DFT results

Formula  System  Method  Remark  C 1s core ionization energy (relative to the vacuum level of the surface with no adsorbate, calibrated using one experimental peak) [eV]
α-cristobalite SiO2(101) with 4.9 single silanols per nm²  C atom (in C6H20InN3; bonded to 3 H and N; 1.2 Å above the adsorbate-free surface's top heavy atom) of reacted In(NMe2)3 (turned into C6H20InN3 (with H2 from the slab, on O)), coverage 0.61 per nm²  PBEsol ΔSCF on r²SCAN+rVV10 geometries  its lab check passed, but had no case like this; other products may be lower  291.00